Sn2Ge2SeTe3 (Pm, No. 6) was studied in r²SCAN+rVV10, where its d_max from Se to its first coordination shell equals 2.794 Å.
příbramite (CuSbSe2) (Pnma, No. 62) ((010) in-plane biaxial strain of -1.2%) was studied in GGA-PBE, where its d_max from Se to its first coordination shell equals 2.766 Å and its (010) out-of-plane strain equals 0.834 %.
Within r²SCAN, PbSe2O5 (P2_1/c, No. 14) (-1.5% uniaxial strain parallel to [010]) is found to have a d_max from Se to its first coordination shell of 1.855 Å and an average lateral strain of 0.326 %.
Within rev-vdW-DF2, MoWSe2Te2 (Pm, No. 6) (-1% uniaxial strain parallel to [100]) is found to have a d_max from Se to its first coordination shell of 2.656 Å and an average lateral strain of 0.333 %.